DFT results

[r²SCAN+rVV10] amorphous Si3N4 with 4.3 NH2 and 4.3 NH per nm², reaction C2F3O2* + H2O → CF3COOH + OH* at a full inhibitor layer of CF3COOH (bound by CF3COOH + NH2* → C2O2F3* + NH3; 3.4 per nm²), 1.16 nm² cell (remark: this method missed its lab check on layers' densities and losses; a higher saddle may lie on the way; its edge-sharing tetrahedra may be unusually reactive; one patch of a glass that a learned potential made; the slab has a lower form): ΔE‡ (from the adsorbed state) = 0.69 eV, energy of the transition state with respect to the separated reactants = 0.08 eV
[r²SCAN+rVV10] a-SiO2 with a surface OH coverage of 4.1 per nm², reaction O-H* + Si(nPr)(OMe)3 → O-Si(nPr)(OMe)2* + MeOH (Si(nPr)(OMe)3 = trimethoxy(propyl)silane), in-plane cell area 1.45 nm² (remark: this method missed its lab check on barriers; one patch of a glass that a learned potential made; the slab has a lower form): ΔE‡ (from the adsorbed state) = 1.37 eV, energy of the transition state with respect to the separated reactants = -0.06 eV
[r²SCAN+rVV10] Si(111), with one F on each top Si atom, etch step (*Si)3Si• + XeF2(g) → (*Si)3SiF + XeF(g) (the dangling bond taking F from XeF2), 1.15 nm² cell (remark: this method missed its lab check on barriers; no saddle was found; semilocal DFT tends to lower or remove radicals' barriers; the barrier from the intact adsorbed state is unknown): activation barrier relative to the initial state = 0.00 eV, overall barrier including desorption (largest rise from any state to a later one) = 0.10 eV
[HSE06-D3(BJ)//r²SCAN+rVV10] Si0.5Ge0.5(100)-(2×1), with one Cl on each dimer atom, etch step (*Ge)2(*SiCl)GeCl + HCl(g) → (*Ge)2GeCl2 + *SiHCl (HCl breaking the Ge-Si dimer bond), at the Ge that starts bonded to Cl at 2.16, Ge at 2.44, Ge at 2.45 and Si at 2.47 Å, whose 2.47 Å bond breaks, 1.22 nm² cell (remark: r2SCAN+rVV10 missed its lab check on barriers; one random arrangement of the alloy): intrinsic activation barrier (referenced to the adsorbed reactants) = 1.81 eV, energy of the transition state with respect to the infinitely separated reactants = 1.63 eV, reverse activation barrier = 1.53 eV, overall reaction barrier, taken as the greatest climb from any state to one after it = 1.81 eV
[optB88-vdW//r²SCAN+rVV10] bare TiN(100), reaction [C6H3N3]H* + RuO4 → [C6H3N3]ORuO2(OH)* at a full inhibitor layer of benzotriazole (bound by benzotriazole → C6H4N3* + ½ H2; 5.0 per nm²), less one molecule per cell,, 1.78 nm² cell (remark: not checked against measurements; the adsorbed precursor is ionized, so this holds only at about one per cell): ΔE‡ (from the adsorbed state) = 0.95 eV
[RPBE//r²SCAN+rVV10] GaAs(110), with one OH on each top Ga and one H on each top As, etch step *Ga + *AsH + HF(g) + HF(g) → *Ga-F + *AsH-H + HF(g) (HF splitting its H-F bond over Ga and AsH, with a second HF as the proton's relay), 1.35 nm² slab cell (remark: not checked against measurements; the surface is metastable, as it has a lower form): ΔE‡ relative to the adsorbed state = 2.35 eV, E_TS − E_separated reactants = 1.30 eV, reverse activation energy from an intermediate = 0.64 eV